Calculated properties

Hf3VB4 in Pm, No. 6 / PET-OMat-S (machine-learned potential) / lowest zone-center optical phonon frequency (negative if imaginary): 135.3 1/cm
Mn2Ni2Ir2O9 in P-3c1, No. 165 / PBE+U / formation enthalpy: -1.38 eV per atom
TiNiAl2 in I4/mmm, No. 139 / SevenNet-0 (machine-learned potential) / lowest zone-center optical phonon frequency (negative if imaginary): -93.04 1/cm
ZrWN2 in P-6m2, No. 187, +3% [0001] uniaxial strain / revTPSS / V/N: 11.1 Å^3/atom
NaSr2SiI in P4mm, No. 99, +1% [001] uniaxial strain / DFT (r2SCAN) / energy relative to the unstrained structure: 0.165 meV atom⁻¹ / uniaxial stress (+ tensile, − compressive): 0.243 GPa
W4Se5Te3 in Cm / PBE+D3(BJ) / formation enthalpy: -0.36 eV per atom
Cs2NaNi3F12 in C2/m, No. 12 / PBE+U / a: 12.67 Å / b-axis lattice constant: 7.362 Å / c-axis length: 7.340 Å / lattice parameter β (conventional cell): 124.6 deg
ordered In0.75Ga0.25P in P-43m, No. 215, biaxially strained by -3% in the (001) plane / DFT (PBEsol) / V/N: 23.3 Å^3/atom
BaSrZr2O6 in Amm2, No. 38, -1.5% [010] uniaxial strain / DFT (LDA) / computed electronic band gap: 3.04 eV
fluorite-type CoSi2 in Fm-3m, No. 225 / DFT (PBE) / density of states within about 0.2 eV of the Fermi energy: 0.353 states/eV per atom / mean carrier speed at the Fermi energy: 7.348 10⁵ m/s
Ba2RuSnO6 in P4/mmm / revTPSS (remark: not the ground state) / magnetization M: 0.21 μ_B/atom
FeCo7 in P4/mmm, -1.5% uniaxial strain along [100], other dimensions held / DFT (PBEsol) / mean distance to the closest neighbouring atom: 2.427 Å / minimum distance from Fe to its nearest neighbors: 2.436 Å / distance from Fe to its farthest first-shell neighbor: 2.477 Å
MgSnN2 in R3m, No. 160 / DFT (PBE) (remark: without LO-TO splitting) / highest phonon wavenumber at q = 0 (without LO–TO splitting): 643 1/cm
BaTiO3 in Pm-3m, No. 221, in the unit cell of SrTiO3 / GW (G₀W₀@LDA) / computed minimum direct band gap: 3.348 eV; vs measured: unstrained BaTiO3 (Pm-3m): band gap = 3.41 eV (thermal gap from high-temperature equilibrium conductivity (above 600 C), conductivity minimum vs PO2)
Hf2WNb2N5 in Immm, No. 71 / DFT (PBE) / density of states within about 0.2 eV of the Fermi energy: 0.406 states/eV per atom
CuS in Fm-3m / WC / density of states within about 0.2 eV of the Fermi energy: 0.501 states/eV per atom / mean carrier speed at the Fermi energy: 7.872 10⁵ m/s
Al5InP6 in P31m, No. 157 / DFT (PBEsol) / V/N: 21.2 Å^3/atom
GaTe, sheet, on the lattice of GaSe / DFT (PBE) / lowest zone-center optical phonon frequency (negative if imaginary): 41.85 1/cm
Sr2RuNbO6 in I4/m, +1.5% biaxial strain in the (001) plane / DFT (PBE) / magnetization M: 0.10 μ_B/atom
ZrVTe8 in P422 / DFT (PBEsol) / density of states within about 0.2 eV of the Fermi energy: 0.381 states/eV per atom / near-EF spin polarization: 17.03 % / maximum local spin moment: 0.626 Bohr magnetons
Hf2Zr3O10 in R-3m, +3% biaxial strain in the (11-20) plane / DFT (PBE) / V/N: 11.4 Å^3/atom
Sc4AlInN6 in Pm, No. 6 / DFT (PBEsol) / V/N: 10.9 Å^3/atom
tetragonal La2CoO4 in I4/mmm, spins alternating (101) planes / DFT (PBE) / maximum local spin moment: 1.611 Bohr magnetons / energy difference ΔE relative to the calculation started from ferromagnetic (FM) order: 30.49 meV per Co atom; vs measured: La2CoO4 (Cmce): ordered moment = 2.9 μB (for Co)
LiPSe2 in C2/m / WC / formation enthalpy: -0.54 eV per atom